First-principles data

At the ωB97M-V/SMD//B3LYP-D4 level, water-induced Si–Ge bond scission in aqueous SiH<sub>2</sub>(GeH<sub>3</sub>)-GeH<sub>3</sub> (a molecular model of SiGe) (1 extra explicit H2O, pure water, direct path, no adduct) (remark: this method missed its lab check; ωB97M-V's barriers for Ge and SiGe are far above those from measured etch rates) shows a gas-phase electronic term ΔE‡_gas of the Gibbs energy of activation at 25 °C of 150.6 kJ/mol, a continuum solvation contribution to the Gibbs energy of activation at 25 °C of -44.9 kJ/mol, a ΔZPE‡ at 25 °C of 0.9 kJ/mol, a thermal enthalpy contribution to ΔG‡ at 25 °C of -2.1 kJ/mol and an entropy term (-TΔS) of the free energy barrier at 25 °C of 38.0 kJ/mol.